Formula; Symmetry; System; Theory; Remark; Result
amorphous Si3N4 surface with 4.3 NH2 nm⁻² and 4.3 NH nm⁻²; -; 1,2-ethanedithiol adsorbed, 1.16 nm² cell, gas at 10 Pa; transition-state theory on rev-vdW-DF2//r²SCAN+rVV10; "not checked against measurements; one patch of a glass that a learned potential made; the slab has a lower form"; log10 of the equilibrium site occupancy (fraction of sites) by the intact molecule at 250 °C, neglecting reactions -6.1
wurtzite gallium mononitride; -; Ga-site Pb (PbGa), charge +1, no free-carrier scattering, 1e20 defects/cm³, averaged over directions; r²SCAN + T-matrix and Boltzmann transport; "this method missed its lab check on dopants that give free carriers; the defect's scattering is probably a little low"; "phonon thermal conductivity degradation (T = 300 K) 59 %; added lattice thermal resistivity Δ(1/κL) at 300 K 6.0 m K/kW"
lanthanum-doped TiO2 anatase (2 La in place of titanium and 1 vacant oxygen site in 8 formula units); -; lowest arrangement found, stress-free, space group P1, the ideal anatase cell's axes a ≤ b; LDA; "the same calculation in r2SCAN+rVV10 missed its lab check; the anatase cell is probably only metastable; the anatase cell is partly reconstructed"; "ω_soft (E ∥ a) 215 cm-1; soft TO mode frequency for E ∥ b 646 cm-1; ω_soft (E ∥ c) 392 cm-1; ratio of the soft-mode dielectric strength to the ionic permittivity along a 0.13; soft-mode fraction of the ionic dielectric tensor component ε_ion,bb 0.10; soft-mode share of the c-axis lattice permittivity 0.10"
bixbyite diindium trioxide; Ia-3; In-site Ca (CaIn), charge 0, spin 1/2, on the In site with 6 O at a mean 2.18 Å, about C1 symmetry, nucleus: In with 6 O at 2.12 to 2.24 Å, 2.23 Å from the atom with the most spin; DD-PBE0 on HSE06 geometries; a lower, rearranged state exists; "CQ(¹¹⁵In) 183 MHz; site spin magnetisation (Voronoi-cell integration) -0.007 electrons"
CH3NH2 adsorbed at the Ni-terminated (100) face of δ-Ni2Si, with axes b < a < c; -; -; rev-vdW-DF2; this method missed its lab check on binding energies; "harmonic Gibbs free energy of adsorption at 10 Pa and 200 °C -0.19 eV; harmonic Gibbs free energy of adsorption at 10 Pa and 300 °C 0.05 eV; harmonic Gibbs free energy of adsorption at 10 Pa and 400 °C 0.29 eV"
gas-phase oxygen atom transfer reaction OsO4 + CO → OsO3 + CO2; -; -; ωB97M-V//ωB97X-D3(BJ); "this method missed its lab check on activation energies; spin-contaminated"; 298 K activation enthalpy for the singlet channel measured from the separated-reactant asymptote 169.1 kJ/mol
InGaZnO4 (amorphous, 6.9 surface OH per nm²); -; "O atom (in F4HOW; bonded to H and W, and to Ga of the surface) of the adsorbed product of the step O-WF5* + H2O → O-WF4(OH)* + HF (earlier: WF6 binds at O-H and loses F as HF), coverage 0.86 per nm²"; HSE06 ΔSCF on r²SCAN+rVV10 geometries; "its lab check passed, but had no case like this; one small patch, and a learned potential made the glass; the surface is metastable, as it has a lower form; the product may have lower forms"; "EB(O 1s) (adsorbate-free surface E_vac = 0, calibrated to one experimental line) 537.82 eV; ΔBE(O 1s) vs. the substrate peak 3.28 eV"
gaseous triisopropoxyborane (B(OiPr)3); -; "C atom (bonded to H, O and 2 C; one of 3 alike), isolated molecule"; RPBE ΔSCF on r²SCAN+rVV10 geometries; -; "carbon 1s ionisation energy referred to the vacuum level and calibrated against one measured line 291.79 eV; ΔEB(C 1s) relative to C bound to 4 H in CH4(g) 0.95 eV"
slab model of the orthorhombic Pca21 HfO2 (100) surface (free-standing, 6 cation layers); -; polar axis c, 2×1 cell, bare; HSE06 on r²SCAN+rVV10 geometries; "not checked against measurements; the k-mesh can miss a band edge"; Eea relative to the bulk conduction-band edge (mean of both sides) 2.64 eV
F-exchanged Si(100)-(2×1):H (one H per dimer atom) with 5.1 H per nm² converted to F; -; reaction H(surface) + 1/2 F2(g) → F(surface) + 1/2 H2(g), 1.18 nm² cell; HSE06//r²SCAN+rVV10; r2SCAN+rVV10 missed its lab check on metals; mean reaction energy between zero coverage and this coverage -3.71 eV
SiI3OC(CH3)(CHC(CH3)(O))* → acac* + SiI3* on the Si-terminated PtSi(011) surface (b < a < c); -; acac: acetylacetonate; r²SCAN+rVV10//rev-vdW-DF2; "not checked against measurements; a lower, chelated state may have been missed; a pose with a barely broken bond is lower"; reaction energy at infinite separation of the adsorbed species -0.34 eV
bare Mo(110); -; "reaction MoO2Cl2 → MoO2Cl* + Cl* at a full inhibitor layer of butanoic acid (bound by nPrCOOH → C4H7O* + O* + ½ H2; 3.9 per nm²), 1.54 nm² cell, gas at 10 Pa"; transition-state theory on r²SCAN+rVV10; "not checked against measurements; a lower path may exist; from a constrained structure, not a true saddle; the inhibitors move aside, over an unknown barrier; the product can fall back, so it assumes a further step that takes 1 s; the top may be a constrained point on the way into the layer; with estimated vibrations"; "log10 of the site-normalized net reaction rate in s⁻¹ at 250 °C, with competing channels neglected -1.0; log10 of the site-normalized net reaction rate in s⁻¹ at 400 °C, with competing channels neglected -4.0; log10 of the site-normalized net reaction rate in s⁻¹ at 550 °C, with competing channels neglected -5.8"
CuAu-I AlAs2Ga; -; As-site Se (SeAs), an ordered alloy, in the growth that favours it most, with chemical potentials relative to the elements of -1.45 eV for Se and -0.9 eV for As; r²SCAN with HSE06 band edges; not checked against measurements; "ΔEf(q = +1) with the Fermi energy at the VBM -0.58 eV; ΔEf(q = -1) with the Fermi energy at the VBM 3.19 eV; defect formation energy at mid-gap 0.34 eV"
O-precovered Ru(0001) (11.8 O per nm²) with adsorbed SiH3SiH2; -; 1.02 nm² cell; r²SCAN+rVV10//rev-vdW-DF2; the same calculation in rev-vdW-DF2 missed its lab check on clean surfaces; formation energy ΔEf with respect to gaseous SiH4 and H2 -1.22 eV
a parallel bilayer of H-MoTe2 with its upper layer shifted 1/6 of the cell's long diagonal from AbA AbA stacking; -; at +1% biaxial strain, sites lettered from the bottom, anions in capitals, AbA BcB is at 1/3; r²SCAN+rVV10; not checked against measurements; "total energy minus that of the AbA BcB stacking sequence 55.56 meV per unit cell; d_int (distance between the layers' facing atomic planes) 3.973 Å; change in electrostatic potential from the bottom vacuum to the top vacuum -9.1 mV"
gas-phase reaction Al(CH2CHCH2)(C2H5)2 → AlH(CH2CHCH2)(C2H5) + C2H4; -; -; rev-vdW-DF2//PBE0-D3(BJ); the same calculation in ωB97M-V missed its lab check; ΔH_rxn at 298 K 111.0 kJ/mol
fragmentation of the cyclic adsorbate CH(SiH)CHCHCHCH into Cp and SiH adspecies on the silicon-terminated (112) facet of tetragonal MoSi2; -; -; RPBE//rev-vdW-DF2; "not checked against measurements; the surface itself rearranges"; reaction energy at infinite separation of the adsorbed species 0.01 eV
C14 YOs2; P63/mmc; r2SCAN structure; LAK + Boltzmann transport with a constant mean free path; not checked against measurements; "Δρ⊥/ρ0 (orbital, averaged over three axes, Bλ = 100 T·nm) 1.4 %; Δρ⊥/ρ0 (orbital, averaged over three axes, Bλ = 1000 T·nm) 47 %; orbital magnetoresistance with field parallel to current (average of three axes, B times mean free path = 100 T nm) 0.55 %; orbital magnetoresistance with field parallel to current (average of three axes, B times mean free path = 1000 T nm) 12 %"
H-loss channel forming CHF2CF2CF2⁻ in DEA to gaseous CHF2CF2CHF2; -; parent molecule: 1,1,2,2,3,3-hexafluoropropane; ωB97M-V//ωB97X-D3(BJ); not checked against measurements; 0 K thermochemical limit for the reaction 2.40 eV
zinc-blende gallium monoarsenide; F-43m; As-site O (OAs), charge +1, no free-carrier scattering, 1e20 defects/cm³; r²SCAN + T-matrix and Boltzmann transport; "this method missed its lab check on dopants that give free carriers; the defect's scattering is probably a little low"; "thermal conductivity (lattice part, 200 K) 28.7 W/m·K; thermal conductivity (lattice part, 400 K) 17.2 W/m·K; thermal conductivity (lattice part, 600 K) 12.4 W/m·K"
Ni substituting for Mo in free-standing monolayer 2H-MoS2; -; -; dielectric-dependent range-separated hybrid r²SCAN; -; "charge state with the lowest formation energy at midgap EF 0.00 e; highest stable charge state 1 e; lowest thermodynamically stable charge state -1 e"
gas-phase ion-pair formation e⁻ + Mo(EtCp)(CO)(NO) → Mo(EtCp)(NO)⁻ + CO⁺ + e⁻; -; -; B2GP-PLYP-D3(BJ)//ωB97X-D3(BJ); "not checked against measurements; the double hybrid and the other functionals disagree; spin-contaminated"; 0 K thermochemical limit for the reaction 15.81 eV
zinc-blende GeSi; -; B–vacancy defect pair (BSi–VSi), an ordered alloy, in its lowest form at each charge; HSE06; "the spin is unsure; not checked against measurements"; "lowest principal value of the defect elastic dipole, q = -1, Fermi energy at the valence-band maximum (expansion positive) -14.7 eV; middle eigenvalue of the elastic dipole tensor, charge state -1, EF at the valence band maximum (positive for lattice expansion) -13.2 eV; P_max(q = -1, EF = E_VBM), largest eigenvalue of the elastic dipole tensor (positive = expansion) -12.5 eV"
amorphous InGaZnO_x (In/Ga/Zn molar ratio 1/3/2); -; "O atom (bonded to 1 In, 1 Ga and 1 Zn; 3.12 Å from the defect) at an O vacancy (charge 0; the missing O was bonded to 1 In, 1 Ga and 1 Zn; nearest metals Zn at 1.5 Å, Ga at 1.6 Å, In at 2.5 Å, Ga at 3.1 Å and Ga at 3.1 Å)"; HSE06 on r²SCAN geometries; "such values missed their lab check; a learned potential made the glass"; ¹⁷O QCC (C_Q) 5.04 MHz
WSi2; I4/mmm; Cu migration by the vacancy mechanism, on W's site, paired with a vacancy of W, rich limits set by the pure elements or spontaneous vacancies, ignoring other compounds; optB86b-vdW on r²SCAN geometries; "the same calculation in r2SCAN missed its lab check; may not be converged with the cell's size; an upper bound; diffusion in real samples may be far faster"; "activation energy of diffusion with equilibrium vacancies, W-rich 9.17 eV; activation energy of diffusion with equilibrium vacancies, Si-rich 8.25 eV"
bond scission of adsorbed CHCCHCCH that gives CHCCH* and CHC* on the Al-terminated (100) surface of RuAl; -; -; harmonic transition-state theory on RPBE//rev-vdW-DF2; no saddle was found on the path; "decadic logarithm of the forward rate coefficient in s⁻¹ at 200 °C -4.6; decadic logarithm of the forward rate coefficient in s⁻¹ at 300 °C -1.3; decadic logarithm of the forward rate coefficient in s⁻¹ at 400 °C 1.0; log10 of the backward rate constant in site⁻¹ s⁻¹ at 300 °C and unit coverages 2.9"
amorphous Ga2O3; -; "Ga atom (bonded to 5 O; 3.98 Å from the defect) at interstitial H (charge +1; as a hydroxyl; nearest metals Ga at 2.3 Å, Ga at 2.3 Å, Ga at 2.8 Å, Ga at 2.8 Å and Ga at 3.2 Å)"; r2SCAN; "not checked against measurements; a learned potential made the glass; without the cell's charged background, about 0.2 eV higher per unit of positive charge; with the core hole its sign may differ"; "initial-state Ga 1s core-level shift (CLS) from the mean Ga binding energy in the defect-free film 0.23 eV; initial-state contribution to the Ga 1s binding energy shift, referenced to the same atom with no defect present 0.07 eV"
the reaction NH3* + I* → NH2* + HI* on N/Ti-terminated TiN(100); -; -; harmonic transition-state theory on r²SCAN+rVV10//rev-vdW-DF2; the same calculation in rev-vdW-DF2 missed its lab check on barriers; log10 of the backward rate constant in site⁻¹ s⁻¹ at 300 °C and unit coverages 12.8
wurtzite AlN co-doped with Mg (8.33% of cation sites) and Hf (8.33% of cation sites); -; (0001) film at -3% biaxial strain, one quasi-random Al40Mg4Hf4N48 cell; r²SCAN+rVV10; -; "average Born dynamical charge of N transverse to the c axis -2.58 e; Z*33(N), mean, with axis 3 along c -2.73 e"
gaseous HfCl; -; name: hafnium monochloride; ωB97M-V//ωB97X-D3(BJ); "not checked against measurements; includes a large, rough spin-orbit shift; spin-contaminated"; "vertical IP 7.12 eV; adiabatic IP 6.98 eV"
the gas-phase dissociation HfOI⁺ → HfO⁺ + I; -; -; ωB97M-V//ωB97X-D3(BJ); not checked against measurements; dissociation energy D_0 3.13 eV
homogeneous gas-phase silylation step WOF4 + Si2H6 → WO(SiH3)F3 + SiH3F; -; -; ωB97X-D3(BJ); -; "r(W–F) of the reacting bond in the first reactant 1.85 Å; Mayer bond order of the reacting W-F bond in the first reactant 1.02; Hirshfeld partial charge on the W atom of the first reactant 1.01 e; Si-Si bond length (reacting bond, second reactant) 2.33 Å; Si-Si Mayer bond order (reacting bond, second reactant) 0.95; q_Hirshfeld(Si) at the reaction site in reactant 2 0.2 e"